At the r²SCAN+rVV10 level, t-phase HfO<sub>2</sub> (P42/nmc) with 12.5% B (cation-site basis) and 3.12% compensating O vacancies (O-site basis) (stress-free, one quasi-random Hf28B4O62 cell) (remark: this method missed its lab check; the tetragonal cell is distorted, and is tetragonal only on average) shows an E − E_Pca2_1 of 68.1 meV per formula unit.

According to r²SCAN with semicore states, an In atom (bonded to 6 O at 2.06 to 2.30 Å) in underdense amorphous InGaZnO<sub>4</sub> of density 5.53 g/cm³ (defect-free, quenched sample 8) (remark: such values missed their lab check, which had only other elements; a learned potential made the glass) has a C_Q(¹¹⁵In) of -216 MHz.

At the DFT (PBEsol) level, Hf<sub>0.5</sub>Zr<sub>0.5</sub>O<sub>2</sub>:Al (Pca2₁, 6.25% cation-site substitution, 1.56% of O sites vacant for charge balance) ((111) film at 0% biaxial strain, one quasi-random Hf15Zr15Al2O63 cell, single domain, axis 1 the long one and 3 along the polarization as counted from fluorite) (remark: not checked against measurements) shows a piezoelectric modulus d<sub>33</sub>,f of a laterally clamped film along the surface normal of -3.98 pm/V.

At the HISS level, a vacancy of O in hexagonal La2O3 in P-3m1 (on the O site with 6 La neighbours at a mean 2.73 Å, net spin 0 μB at charge +2 and 1 μB at charge +1, in a metastable form at charge +2) (remark: such values missed their lab check) shows an emission FWHM at 0 K for electron capture in charge state +2 of 0.45 eV.

At the r²SCAN+rVV10 level, a free-standing (111) film of 3 cation layers cut from rhombohedral (R3) HfO2 (indexed on a 5.1 × 5.1 × 5.1 Å cell, bare, faces named by its polarization as cut) (remark: this method missed its lab check; the film left that phase as it relaxed, and what it became depends on the search) shows a deviation of the cation interplanar spacing d_1,2 from its bulk value (planes indexed from the surface with positive polarization charge) of -4.0 % and a deviation of the cation interplanar spacing d_2,3 from its bulk value (planes indexed from the surface with positive polarization charge) of -4.0 %.

According to hybrid DFT (HSE06), Ga on Y's site in YAl3N4 in Cm (an ordered alloy) has a nearest-neighbour Ga–N distance, charge state +2 of 1.87 Å, a displacement of Ga from the lattice site in charge state +2 of 0.43 Å, a nearest-neighbour Ga–N distance, charge state +1 of 1.93 Å, a displacement of Ga from the lattice site in charge state +1 of 0.17 Å, a nearest-neighbour Ga–N distance, charge state 0 of 1.92 Å and a displacement of Ga from the lattice site in charge state 0 of 0.05 Å.

At the DFT (r2SCAN) level, an O atom (bonded to 1 In, 1 Ga and 1 Zn at 1.82 to 2.17 Å) in a-In–Ga–Zn–O with cation ratio In:Ga:Zn = 2:1:3 (defect-free, quenched sample 2) (remark: such values missed their lab check; a learned potential made the glass; the sign means little, as η is near 1) shows a ¹⁷O quadrupolar coupling constant C_Q of 3.67 MHz and a η<sub>Q</sub> of 0.94.

At the ωB97X-D3(BJ) level, an intermediate of the gas-phase ligand exchange RhCl(CO)2 + AlH3 → RhH(CO)2 + AlH2Cl (singlet, with both the old and the new bonds) shows a distance between the Al and Cl atoms that become bonded in the reaction of 2.24 Å and a Mayer bond order of the Al–Cl bond formed in the reaction of 0.73.

At the DFT (r2SCAN) level, a suspended (111)-oriented film, 1.15 nm in thickness, of aluminium in Fm-3m (5 atomic layers, with 7.3 N atoms/nm² adsorbed in an ordered layer on the top face, 300 K, current along [10-1]) (remark: not checked against measurements) shows a width-normalized ballistic conductance at ΔE<sub>F</sub> = -0.2 eV of 9.65 G₀/nm, a width-normalized ballistic conductance at ΔE<sub>F</sub> = -0.1 eV of 10.9 G₀/nm, a width-normalized ballistic conductance at ΔE<sub>F</sub> = +0.1 eV of 10.8 G₀/nm and a width-normalized ballistic conductance at ΔE<sub>F</sub> = +0.2 eV of 10.0 G₀/nm.

At the CCSD(T)//ωB97X-D3(BJ) level, the gas-phase dissociative ionization e⁻ + AlMe(NCO) → AlMe + NCO⁺ + 2 e⁻ (remark: not checked against measurements) shows a 0 K thermochemical limit for the reaction of 15.41 eV.

At the r²SCAN+rVV10 level, ZrCp(NMe2)3 adsorbed on Si(100)-(2×1), with one Cl on each dimer atom (coverage 0.85 per nm², intact) (remark: the gap nearly closes, so it's sensitive to the cell and method) shows a surface deformation energy of 0.00 eV, an E<sub>def</sub>(adsorbate) of 0.02 eV, an interaction energy of adsorbate and substrate frozen in their adsorbed geometries of -0.62 eV and a non-local van der Waals contribution to the adsorption energy of -0.48 eV.

At the optB88-vdW//rev-vdW-DF2 level, adsorbed SiF<sub>2</sub> on Si-terminated Mo<sub>3</sub>Si(110) (remark: the same calculation in rev-vdW-DF2 missed its lab check on binding energies) shows an adsorption Gibbs free energy ΔG<sub>ads</sub>(T, p) at T = 200 °C and p = 10 Pa, harmonic approximation of -0.64 eV, an adsorption Gibbs free energy ΔG<sub>ads</sub>(T, p) at T = 300 °C and p = 10 Pa, harmonic approximation of -0.39 eV and an adsorption Gibbs free energy ΔG<sub>ads</sub>(T, p) at T = 400 °C and p = 10 Pa, harmonic approximation of -0.15 eV.

At the HSE06-D3(BJ)//r²SCAN+rVV10 level, the reaction O-H* + Hf(NMe2)4 → O-Hf(NMe2)3* + HNMe2 (Hf(NMe2)4 = tetrakis(dimethylamido)hafnium) at a full inhibitor layer of acetylacetone (enol) (bound by Hacac + OH* → C5H7O2* + H2O; 3.6 per nm²), less one molecule per cell, on amorphous Al2O3 with 7.2 OH per nm² (1.11 nm² cell) (remark: not checked against measurements; one patch of a glass that a learned potential made; the separated products may be too high; the slab has a lower form) shows a ΔE, separated reactants → separated products of -0.31 eV.

According to r²SCAN+rVV10 with PBEsol's Born charges and ε∞, La/Al co-doped SrTiO<sub>3</sub> perovskite (1 La replacing Sr and 1 Al replacing Ti per 4 f.u.) (lowest arrangement found, (001) film at +1% biaxial strain, space group P1, pseudocubic axes a ≤ b, single domain at 0 K and fixed strain) (remark: this method missed its lab check; for one orientation of the dopants; the cell is polar, so this may be a frozen ferroelectric's response; omits the quantum motion that keeps real SrTiO3 non-polar) has a mean static relative permittivity of 161, an out-of-plane static dielectric constant of 57.0, a static dielectric constant ε<sub>0</sub> in the a direction of 200, a b-axis static dielectric constant of 225 and a static permittivity parallel to the c axis of 57.0.

At the r²SCAN + T-matrix and Boltzmann transport level, Nb on C's site in 4H-SiC in P63mc (4H polytype, quasi-cubic (k) C site, charge +1, Nb relaxed off the site, no free-carrier scattering, averaged over directions) (remark: this method missed its lab check on dopants that give free carriers; the defect's scattering is probably a little low; rough, as it's largely extrapolated to long waves) shows a κ<sub>L</sub> at 300 K with 1 × 10²¹ defects/cm³ of 49.4 W/m-K.

According to DFT (PBEsol), Au<sub>2</sub>Ba in P6/mmm (r2SCAN structure) has a ballistic-limit conductance per cross-sectional area, current crossing the (0001) plane of 0.207 ×10¹⁵ S/m², a ballistic-limit conductance per cross-sectional area, current crossing the (10-10) plane of 0.343 ×10¹⁵ S/m², a ballistic-limit conductance per cross-sectional area, current crossing the (11-20) plane of 0.343 ×10¹⁵ S/m² and a ballistic-limit conductance per cross-sectional area, current crossing the (10-11) plane of 0.311 ×10¹⁵ S/m².

At the PBEsol ΔSCF on r²SCAN+rVV10 geometries level, a C atom (in C10H24N3W; bonded to N and 3 C; one of 2 alike) of the adsorbed product of the step N-H* + W(NtBu)2(NMe2)2 → N-W(NtBu)2(NMe2)* + HNMe2 on β-Si3N4(0001) with 6.0 NH2 and 6.0 NH per nm² (coverage 0.67 per nm²) (remark: not checked against measurements; the product may have lower forms) shows a core-level C 1s binding-energy shift (relative to C bonded to N and 3 C in gaseous W(NtBu)2(NMe2)2) of -0.90 eV.

At the rev-vdW-DF2 on r²SCAN+rVV10 geometries level, one Ar atom in a-Si:H (10% H, H<sub>12</sub>Si<sub>108</sub> cell) (at one cell's bottleneck, in a ring of 12 Si atoms, centred 1.52 Å from the nearest atom of the undisturbed glass, closest contact Ar to H 2.39 Å) (remark: not checked against measurements; a learned potential made the glass; bonds of the glass change) shows a bottleneck energy of the easiest permeation path through the glass, relative to the permeant in vacuum of 4.33 eV and an energy barrier for diffusion along the easiest path through the glass (highest point minus lowest-energy site) of 4.46 eV.

At the hybrid DFT (HSE06) level, gallium-site tungsten (W<sub>Ga</sub>) in zinc-blende gallium monophosphide (in its lowest form at each charge) (remark: not checked against measurements) shows a triply degenerate eigenvalue of the elastic dipole tensor (q = +1, E<sub>F</sub> = E<sub>v</sub>, > 0 for dilatation of the crystal) of 2.5 eV.

According to ωB97X-D3(BJ), gaseous Hf(NMe2)2⁻ (doublet, anion of: bis(dimethylamido)hafnium) (remark: more diffuse functions might bind the anion more; the ion is at best metastable) has a Hf partial atomic charge (Hirshfeld) of -0.18 e, a Hirshfeld partial charge on each N(CH3)2 ligand of -0.41 e, an integrated spin density on the Hf atom (Hirshfeld partitioning) of 0.96 and a Hirshfeld spin on each dimethylamide ligand of 0.02.

According to hybrid DFT (HSE06), wurtzite AlN with Mg on 12.5% of the cation sites and W on 4.17% of the cation sites (stress-free, one quasi-random Al40Mg6W2N48 cell) (remark: the same calculation in r2SCAN+rVV10 missed its lab check) has an ε<sub>∞</sub> perpendicular to c of 4.37 and an ε∞ (E ∥ c) of 4.67.

According to r²SCAN+rVV10, bis(ethylcyclopentadienyl)ruthenium adsorbed on a full inhibitor layer of trimethoxy(propyl)silane (bound by Si(nPr)(OMe)3 + H* → SiC5H13O2* + CH4O; 1.6 per nm²) on amorphous Ta<sub>2</sub>O<sub>5</sub> with 4.7 OH per 100 Å² of surface (1.27 nm² cell) (remark: not checked against measurements; one patch of a glass that a learned potential made; the slab has a lower form) has a ΔE<sub>ads</sub> for the molecularly adsorbed state (negative = stable) of -0.93 eV.

At the r²SCAN+rVV10 level, C<sub>2</sub>H<sub>2</sub> on an a-SiO<sub>2</sub> surface with an OH density of 4.1 nm⁻² (coverage 0.69 per nm², intact) (remark: one small patch, and a learned potential made the glass; the surface is metastable, as it has a lower form; at best metastable, as a reacted form is lower in r2SCAN+rVV10) shows a closest nonbonded contact between adsorbate C and surface H of 2.17 Å, a largest adsorption-induced change in C-H bond length of 0.009 Å and a largest-magnitude change in C-C bond length on adsorption (signed) of 0.003 Å.

According to DFT (r2SCAN), a suspended (111)-oriented film, 1.32 nm in thickness, of elemental rhodium in Fm-3m (6 atomic layers) (remark: magnetic here, unlike the bulk, perhaps spuriously; functionals differ widely on its moments) has a N(E<sub>F</sub>) of 1.23 states/(eV atom).